First-principles data

With rev-vdW-DF2, we obtain for the dissociation step *Mo(CH2CHCHCH2)(CH2CHCHCH) → *Mo(CH2CHCHCH2) + *CH2CHCHCH on the (110) facet of Mo (remark: this method puts whole depositions too far uphill) a reaction energy (each species adsorbed separately) of -0.14 eV.
With RPBE//rev-vdW-DF2, we obtain for the dissociation of adsorbed CHCHC into adsorbed CCHC and H on Ru(0001) (remark: not checked against measurements) a reaction energy (each species adsorbed separately) of 0.14 eV.